{"compound": "ferroelectric orthorhombic HfO2", "system": "titanium substituting for hafnium paired with fluorine substituting for oxygen, charge +2, spin 1/2, on the O site with 3 Hf at a mean 2.10 Å, about C1 symmetry", "method": "DD-PBE0 on HSE06 geometries", "remark": "the electron may be partly the host's own", "net spin on all the F atoms [electrons]": 0.00, "net spin on all the Hf atoms [electrons]": -0.02, "net spin on all the O atoms [electrons]": 1.05, "net spin on all the Ti atoms [electrons]": -0.04}